formula & method & energy change from the start [eV] \\
\hline
Si: the Si(001) surface with 1 C, 2 Si and 2 H added, structure 4456b7 & PBEsol & -3.37 \\
HfO2: polar orthorhombic HfO2 with 1 Si, 1 Y and 1 H added, and 2 Hf removed, structure a1a347 & PBEsol & -0.12 \\